BaRhPtIn₂ (#129) | PBEsol | lowest optical phonon frequency at Γ (imaginary shown as negative) 33.99 1/cm
Y₆Au₅Sn (#65) | PBEsol | lowest optical phonon frequency at Γ (imaginary shown as negative) 17.10 1/cm
Pd₃Te (#82) | MACE-MPA-0 (machine-learned potential) | lowest optical phonon frequency at Γ (imaginary shown as negative) 28.02 1/cm
Sc6ZnSe5 (C2/m) | PBEsol | lowest optical phonon frequency at Γ (imaginary shown as negative) 90.93 1/cm
InVSe2 (P-6m2) | PBEsol | lowest optical phonon frequency at Γ (imaginary shown as negative) 19.02 1/cm
BaZn₂Bi₂ (#164) | PET-OMat-S (machine-learned potential) | lowest optical phonon frequency at Γ (imaginary shown as negative) 30.30 1/cm
LaCoPoO6 (P312) | PBEsol | lowest optical phonon frequency at Γ (imaginary shown as negative) 111.4 1/cm
Au₃Ag₂In₂ (#2) | PET-MAD-S 1.6 (machine-learned potential) | lowest optical phonon frequency at Γ (imaginary shown as negative) 40.65 1/cm
Nb₃Rh₇ (#12) | PBEsol | lowest optical phonon frequency at Γ (imaginary shown as negative) 107.7 1/cm
W4MoS7Se3 (Cm) | PET-OMat-S+D3(BJ) (machine-learned potential) | lowest optical phonon frequency at Γ (imaginary shown as negative) 54.98 1/cm
Au₅Ag₆Cu (#71) | PET-OMat-S (machine-learned potential) | lowest optical phonon frequency at Γ (imaginary shown as negative) 44.34 1/cm
Cr₂Al₃ (#213) | SevenNet-0 (machine-learned potential) | lowest optical phonon frequency at Γ (imaginary shown as negative) -125.1 1/cm
Fe₃Ge₂ (#166) | MACE-MPA-0 (machine-learned potential) | lowest optical phonon frequency at Γ (imaginary shown as negative) 96.92 1/cm
ZrTiPt2Si2 (R3m) | PBEsol | lowest optical phonon frequency at Γ (imaginary shown as negative) 87.46 1/cm
Pt₈In (#139) | MACE-MPA-0 (machine-learned potential) | lowest optical phonon frequency at Γ (imaginary shown as negative) 77.16 1/cm
LaCu₂SnSb (#129) | PBEsol | lowest optical phonon frequency at Γ (imaginary shown as negative) -31.08 1/cm
ZrV₄Ru₅ (#123) | MACE-MPA-0 (machine-learned potential) | lowest optical phonon frequency at Γ (imaginary shown as negative) 49.80 1/cm
VCr₈ (#139) | PBEsol | lowest optical phonon frequency at Γ (imaginary shown as negative) 187.1 1/cm
Sc₆RuP₂ (#189) | PBEsol | lowest optical phonon frequency at Γ (imaginary shown as negative) 63.78 1/cm
SrIrBN (P4/nmm) | PBEsol | lowest optical phonon frequency at Γ (imaginary shown as negative) 92.16 1/cm
ordered Cs₀.₅Rb₀.₅YSe₂ (#187) | SevenNet-0 (machine-learned potential) | lowest optical phonon frequency at Γ (imaginary shown as negative) 30.45 1/cm
Rb₂NbO₃F (#107) | SevenNet-0 (machine-learned potential) | lowest optical phonon frequency at Γ (imaginary shown as negative) -113.5 1/cm
ZrCuAl (#189) | PBEsol | lowest optical phonon frequency at Γ (imaginary shown as negative) 133.0 1/cm
ordered In₀.₆Al₀.₄P₀.₆Sb₀.₄ (#160) | PBEsol | lowest optical phonon frequency at Γ (imaginary shown as negative) 28.45 1/cm
Y₆AlTe₂ (#189) | PET-OMat-S (machine-learned potential) | lowest optical phonon frequency at Γ (imaginary shown as negative) 59.18 1/cm
SnHg₃S₄ (#121) | PET-OMat-S (machine-learned potential) | lowest optical phonon frequency at Γ (imaginary shown as negative) 20.64 1/cm
BaVNiAs₂ (#119) | MACE-MPA-0 (machine-learned potential) | lowest optical phonon frequency at Γ (imaginary shown as negative) 83.03 1/cm
Y5HfN6 (C2/m) | PET-OMAD-S (machine-learned potential) | lowest optical phonon frequency at Γ (imaginary shown as negative) 129.8 1/cm
Co₂Pt₂Cu₃ (#12) | PBEsol | lowest optical phonon frequency at Γ (imaginary shown as negative) 96.52 1/cm
ordered Ba₀.₅Sr₀.₅Te (#160) | PET-MAD-S 1.6 (machine-learned potential) | lowest optical phonon frequency at Γ (imaginary shown as negative) 75.07 1/cm
ScIrO₄ (#14) | SevenNet-0 (machine-learned potential) | lowest optical phonon frequency at Γ (imaginary shown as negative) 71.00 1/cm
Fe₃Co₄ (#139) | MACE-MPA-0 (machine-learned potential) | lowest optical phonon frequency at Γ (imaginary shown as negative) 123.5 1/cm